methylated amorphous SiO2 (a model of SiOCH), with 2.8 Si-CH3 and 1.4 OH per nm², carrying the product of C-H* + RuO4 → C-(RuO4·H)*, H2 adsorbed, 1.45 nm² cell, gas at 10 Pa | transition-state theory on optB88-vdW//r2SCAN+rVV10 (remark: not checked against measurements; one patch of a glass that a learned potential made; the slab may have a lower form) | log10 of the fractional coverage of physisorbed or chemisorbed intact molecules in equilibrium with the gas at 250 °C, not counting reactions -8.0